Simulation summary

Within r2SCAN + spin-orbit coupling, orthorhombic Sr2CaAs2 [Ibam] is found to have a Seebeck coefficient S (undoped, DOS scattering, 900 K) of -397 μV K⁻¹.
Within HSE06 + spin-orbit coupling, tetragonal Bi2OSe2 [P4/nmm] is found to have a Seebeck coefficient S (undoped, DOS scattering, 300 K) of -430 μV K⁻¹, a Seebeck coefficient S (undoped, DOS scattering, 600 K) of -220 μV K⁻¹ and a Seebeck coefficient S (undoped, DOS scattering, 900 K) of -154 μV K⁻¹.